Sr3NdGe4O12 (space group Ia-3, No. 206) / r2SCAN+rVV10 / heat of formation -2.51 eV atom⁻¹
TiSnO4 (space group Pbca, No. 61) / r2SCAN meta-GGA / heat of formation -2.58 eV atom⁻¹